Computed values

[RPBE] As diffusion along the Σ11 [1-10] symmetric tilt boundary with a (113) boundary plane in fcc Ir (remark: the same calculation in r2SCAN missed its lab check): segregation energy from the Ir lattice interior, most stable bulk site as reference (negative = stable segregation) = -0.76 eV